Calculated properties

compound & symmetry & method & result \\
\hline
orthorhombic BaNdFe2O5 & Pmma, orthorhombic & r2SCAN+U & hole eff. mass (a direction) 4.3 m_e \\
cubic Mn3CoSi & P2_13, cubic & r2SCAN & mean atoms-in-molecules (AIM) basin volume for Mn 11.8 Å3; mean atoms-in-molecules (AIM) basin volume for Co 12.9 Å3; mean atoms-in-molecules (AIM) basin volume for Si 13.7 Å3 \\
monoclinic Cs2UNp2S6 & C2/m, monoclinic & HSE06 & computed smallest direct band-gap energy E_g,dir 1.73 eV \\
rhombohedral Pb4GaSb3O13 & R3m, rhombohedral & r2SCAN & formation energy -1.58 eV atom⁻¹ \\
LaAg(CO3)2 & C2/c & r2SCAN & E above hull 34 meV atom⁻¹; cohesive energy 5.85 eV atom⁻¹; mass per unit volume 4.44 g/cm³ \\
SrMg2(AsO4)2 & P-1 & r2SCAN+SOC & SOC-induced valence-band spin splitting 0.00 meV; coefficient α of the SOC-induced valence-band spin splitting 0.00 eV Å; magnitude of the conduction-band spin splitting 0.00 meV; CB spin-splitting coefficient α 0.00 eV Å \\
LiSr2RuO6 & P21/c & r2SCAN & mean atoms-in-molecules (AIM) basin volume for Li 2.8 Å3; mean atoms-in-molecules (AIM) basin volume for Sr 15.7 Å3; mean atoms-in-molecules (AIM) basin volume for Ru 8.6 Å3; mean atoms-in-molecules (AIM) basin volume for O 12.7 Å3 \\
SrFeIrO5 & P-1 & r2SCAN+U & Fe 3d PDOS per atom integrated over occupied states 5.8; occupied Fe 3d band center relative to the valence band maximum -6.00 eV; Ir 5d PDOS per atom integrated over occupied states 6.3; occupied Ir 5d band center relative to the valence band maximum -4.41 eV; O 2p PDOS per atom integrated over occupied states 5.0; occupied O 2p band center relative to the valence band maximum -3.77 eV \\
monoclinic Ti4Mo2Ga3C3 & C2/c, monoclinic & r2SCAN & Mo–C nearest-neighbor distance 2.06 Å; Ti–C nearest-neighbor distance 2.10 Å; Mo–Ga nearest-neighbor distance 2.76 Å \\
monoclinic SrCaCu & C2/m, monoclinic & r2SCAN & B_0 22 GPa \\
monoclinic CrO2Cl2 & P2_1, monoclinic & r2SCAN+rVV10 & electron effective mass m_e* along the c direction 4.8 m_e; m_e*[010] 8.0 m_e; effective mass of electrons normal to the (100) plane 46 m_e \\
triclinic C8H13CdCl2N5O4 & P-1, triclinic & r2SCAN+rVV10 & effective electron mass along a direction 5° from [010] 6.7 m_e; effective electron mass at 16° to the a* axis 16 m_e \\
tetragonal Hf7Bi & I4/mmm, tetragonal & r2SCAN & EFG tensor eigenvalue V_zz for Bi 6.02 ×10²¹ V/m²; Bi quadrupolar asymmetry parameter η_Q 0.00; absolute value of the nuclear quadrupole coupling constant of bismuth 61.4 MHz; highest Bi NQR frequency 10.2 MHz \\
AgVP2O7 & P21/c & r2SCAN+U shifted to the HSE06 gap & n (λ = 589 nm, E at 24° to a) 1.77; n (E ∥ b, λ = 589 nm) 1.80; refractive index at 589 nm at 46° to the c axis 1.81 \\
tetragonal Cu2InGeTe4 & I-42m, tetragonal & r2SCAN+rVV10 & EFG tensor eigenvalue V_zz for Cu -0.49 ×10²¹ V/m²; Cu quadrupolar asymmetry parameter η_Q 0.00; absolute value of the nuclear quadrupole coupling constant of copper 2.60 MHz; highest Cu NQR frequency 1.30 MHz; EFG tensor eigenvalue V_zz for In -1.90 ×10²¹ V/m²; In quadrupolar asymmetry parameter η_Q 0.00 \\
Tl3HoSc2Se6 & C2/m & r2SCAN+rVV10 & ΔE(VB1–VB2) 0.97 eV \\
cubic CsAg3VS4 & P-43m, cubic & HSE06 & computed smallest direct band-gap energy E_g,dir 1.86 eV \\
monoclinic Tl2YUSe4 & P2/m, monoclinic & r2SCAN+rVV10 & hole effective mass along b 0.29 m_e \\
MgZrRuSn & F-43m & r2SCAN & band gap E_g neglecting spin-orbit coupling (r2SCAN) 1.06 eV \\
Mg2Pd5Pt5 & C2/m & r2SCAN & Pd 4d contribution to N(E_F) in states per eV per Pd atom 0.94; Pt 5d contribution to N(E_F) in states per eV per Pt atom 1.15 \\
monoclinic C12H11ClN2O & P2_1, monoclinic & r2SCAN+rVV10 shifted to the HSE06 gap & refractive index extrapolated to infinite wavelength 1.78; ε_inf 3.18; refractive index at a wavelength of 589 nm 1.83; static electronic birefringence 0.215; birefringence (λ = 589 nm) 0.235; Abbe number V_d 23 \\
tetragonal Sr4BiAs2 & I-42d, tetragonal & r2SCAN+rVV10 & absolute value of the nuclear quadrupole coupling constant of bismuth 110 MHz; highest Bi NQR frequency 18.3 MHz; EFG tensor eigenvalue V_zz for As -5.59 ×10²¹ V/m²; As quadrupolar asymmetry parameter η_Q 0.39; absolute value of the nuclear quadrupole coupling constant of arsenic 42.0 MHz; highest As NQR frequency 21.5 MHz \\
monoclinic TlCaMnCl5 & C2/c, monoclinic & r2SCAN+U+rVV10 & formation energy -1.89 eV atom⁻¹ \\
orthorhombic BaInBi3 & Pmn2_1, orthorhombic & r2SCAN+rVV10 & ρλ along the worst axis 36.5 ×10⁻¹⁶ Ω m² \\